DFT results

## Mg4SeTe3 (Pmn21, no. 31)
DFT-r2SCAN results
volume: 32 Å³/atom

## AgGaO8Se2 (R-3, no. 148), (10-14)-oriented surface
r2SCAN+rVV10 results
surface energy: 0.5 J/m2

## Ag2Cl3Li (Cmc21, no. 36)
DFT-r2SCAN results
shear modulus: 2 GPa
Young's modulus: 7 GPa

## Cl4MgNa2 (Pbam, no. 55)
r2SCAN+rVV10 results
formation energy: -2.2 eV/atom

## Na2ZnS2 (Ibam)
AFQMC on cohesion (with the RPA's size correction) results
cohesive energy by AFQMC: 3.12 eV per atom
share of the cohesive energy that comes from correlation: 35 %

## Mg2SiO4 (P-3m1)
diffusion Monte Carlo on cohesion (with LDA's fixed nodes) results
cohesive energy by diffusion Monte Carlo: 5.78 eV per atom

## BaCdS2 (Pnma), (102) surface
r2SCAN+rVV10 results
surface energy: 0.7 J/m2

## δ-Al3Ni2, (02-21)-oriented surface, spin polarization neglected
DFT-r2SCAN results
work function: 4.2 eV

## orthorhombic perovskite FeO3Sm
DFT-r2SCAN results
remark: 4f levels left out
computed band gap: 1.7 eV
experiment: optical gap 2.06 eV

## perovskite O3VY (Pnma, no. 62)
r2SCAN+rVV10 results
formation energy: -3.4 eV/atom

## LaO6RuSrZn (Pc, no. 7)
DFT-HSE06 results
computed least direct gap: 2.79 eV

## AgGaMgSe3 (Cc, no. 9)
DFT-r2SCAN results
density: 4.79 g/cm³
energy above competing phases: 20 meV/atom
cohesive energy: 3.33 eV/atom